{"formula": "tetragonal intermetallic BaZn2InSn", "sg": "I-4m2", "xc": "PBEsol", "bulk resistivity at room temperature [μΩ·cm]": 19}
{"formula": "hexagonal lithium beryllium arsenide LiBeAs", "sg": "P63/mmc", "xc": "HSE06", "calculated bandgap energy [eV]": 2.0}
{"formula": "cubic ordered YSb0.25As0.75", "sg": "Pm-3m", "xc": "PBEsol", "ΔH_f [eV per atom]": -1.5}
{"formula": "Ba2LaNbO6", "sg": "R-3", "xc": "r2SCAN", "unit-cell parameter a [Å]": 6.159, "c lattice constant [Å]": 14.79, "density [g/cm^3]": 6.177, "average nearest-neighbor distance ⟨d_NN⟩ [Å]": 2.184, "shortest bond length from Nb to its first coordination sphere [Å]": 2.005, "largest Nb–ligand distance in the first coordination shell [Å]": 2.005}
{"formula": "trigonal Al4AsB2P5", "sg": "P3m1", "xc": "r2SCAN", "remark": "without LO-TO splitting", "highest-frequency Γ mode without LO–TO splitting [cm⁻¹]": 712}
{"formula": "BaCa4Cd", "sg": "P4/mmm", "case": "+1.5% biaxial strain in the (001) plane", "xc": "HSE06", "density of states within about 0.2 eV of the Fermi energy [states/eV per atom]": 0.904, "strain energy [meV per atom]": 0.956, "mean in-plane stress (negative in compression) [GPa]": 0.247}
{"formula": "monoclinic OS3Sr4", "sg": "C2/m", "xc": "r²SCAN+rVV10", "hole effective mass m_h* harmonically averaged over directions [m_e]": 0.559}
{"formula": "tetragonal ordered W0.5Mo0.5Pt", "sg": "P4/mmm", "xc": "PBEsol", "lowest ω_opt(Γ) (< 0 if imaginary) [cm⁻¹]": 94.48}